We ran transition-state theory on optB88-vdW//r2SCAN+rVV10 on the reaction O-H* + WCl5 → O-WCl4* + HCl at a full inhibitor layer of bis(dimethylamino)dimethylsilane (bound by SiMe2(NMe2)2 + H* → SiC4H12N* + C2H7N; 2.1 per nm²), less one molecule per cell, on a-SiO2 slab with 4.1 surface OH per nm² (1.45 nm² surface unit cell, gas-phase pressure of 10 Pa) (remark: not checked against measurements; one patch of a glass that a learned potential made; the reference layer relaxed to a lower form; the slab has a lower form; with estimated vibrations) and found that its log10(net TOF / s⁻¹) at 250 °C, without competing reactions is 0.1, its log10(net TOF / s⁻¹) at 400 °C, without competing reactions is -0.1 and its log10(net TOF / s⁻¹) at 550 °C, without competing reactions is -0.1.